First-principles data

[PBEsol] orthorhombic BaPb4Se5 (Immm): shear modulus (Hill average) = 24.53 GPa, Young's modulus (Hill average) = 63.28 GPa, Poisson's ratio (Hill average) = 0.290, longitudinal speed of sound in a polycrystal = 3.302 km/s, transverse speed of sound in a polycrystal = 1.797 km/s
[HSE06] MgZr4Rh5 (P4/mmm), (110) surface, 9.2 Å film (remark: doubtful: it includes the strain energy of another functional's geometry): surface energy = 1.5 J/m2
[PET-OMAD-S (machine-learned potential)] (110)-oriented monoclinic Nb2Ru5Ti3 surface (P2/m), 5.6-Å-thick slab: surface energy = 2.6 J/m2
[HSE06] (010)-oriented monoclinic CGe4Sn surface (Cm), 7.6-Å-thick slab: theoretical smallest direct gap = 0.771 eV
[HSE06] TaNb2W3C3 (P3m1), neutral W vacancy (site 1 of 3), 36-atom cell: density of states within about 0.4 eV of the Fermi level = 0.299 states/eV per atom
[PBEsol] InGaBi2 (C2/m): theoretical band gap = 0.0 eV
[HSE06] rhombohedral Au2InMg4 (R-3m), neutral vacant magnesium site (10-fold site), 28-atom supercell, elemental reference states (remark: doubtful: it includes the strain energy of another functional's geometry): formation energy = 0.5 eV
[HSE06] trigonal Ba3InO9Ti2 (P-3m1), neutral vacant oxygen site (next to 1 In and 1 Ti), cell size N_atoms = 30: net spin moment of the cell = 0.000 μB, largest spin moment on one atom = 0.000 μB
[r2SCAN+rVV10] monoclinic In2Ni2Sr (C2/m): volume = 21 Å³/atom
[optB88-vdW] SrY3Pd4 (Cm) (remark: doubtful: it includes the strain energy of another functional's geometry): formation energy = -0.9 eV/atom
[PBEsol] RuNiAl (Cmcm): theoretical band gap = 0.0 eV
[r2SCAN+rVV10] (10-10)-oriented hexagonal NiSnY surface (P-62m), 6.2-Å-thick slab (remark: doubtful: it includes the strain energy of another functional's geometry): surface energy = 1.7 J/m2
[r2SCAN] tetragonal Cr5V3 (P4/mmm), neutral vacant chromium site (next to 9 Cr and 5 V), cell size N_atoms = 32: mean outward shift of the defect site's first shell of neighbours = -0.020 Å, largest shift of a host atom = 0.044 Å
[r2SCAN+rVV10] tetragonal Co14IrNi (P4/mmm), gold-on-cobalt substitution (site 5 of 5), site fraction 1/28: density of states within about 0.4 eV of the Fermi level = 0.819 states/eV per atom, spin polarisation near the Fermi level = -66.37 %, net spin moment of the cell = 53.84 μB, largest spin moment on one atom = 2.031 μB
[r2SCAN+SOC] tetragonal Ca2Cu4Ga3Si (P-4m2), gold-on-copper substitution (site 1 of 3), Au doping level: 25% (remark: doubtful): density of states within about 0.4 eV of the Fermi level = 0.374 states/eV per atom
[HISS] EuGa4 (I4/mmm), (100) surface, 6.5 Å film: work function = 4.2 eV
[PET-OMAD-S (machine-learned potential)] (001)-oriented tetragonal TiW2 surface (I4/mmm), 4.7-Å-thick slab: surface energy = 4.1 J/m2
[r2SCAN+rVV10] (001)-oriented tetragonal GeNi surface (P4/nmm), 19.2-Å-thick slab: surface energy = 1.6 J/m2
[HLE17] orthorhombic Al3FeSi2 (Pbcn): density of states within about 0.4 eV of the Fermi level = 0.251 states/eV per atom
[HSE06] tetragonal AlZn3 (P4/mmm), neutral antisite zinc on the aluminum sublattice, cell size N_atoms = 32: density of states within about 0.4 eV of the Fermi level = 0.256 states/eV per atom
[rev-vdW-DF2] (110)-oriented orthorhombic PdSi surface, 7.3-Å-thick slab: density of states within about 0.2 eV of the Fermi level = 0.313 states/eV per atom
[PBEsol] cubic HfInRhRu (F-43m), neutral antisite rhodium on the hafnium sublattice, 32-atom supercell, elemental reference states: formation energy = 3.1 eV
[SOGGA] tetragonal Ir3Sc2Y (P4/mmm): theoretical band gap = 0.0 eV
[PBEsol] hexagonal Ag3Mg3Pd2 (P-62m), cadmium-on-magnesium substitution, site fraction 1/9: density of states within about 0.4 eV of the Fermi level = 0.320 states/eV per atom